Within DFT-HSE06, the BaTeSe2(001) surface (No. 15) (10.8 Å film) is found to have an electron affinity of 4.0 eV.

the ordered Sc0.8Ga0.2N(010) surface (No. 71) (6.7 Å film) was studied in SCAN+rVV10, where its electron affinity equals 3.0 eV.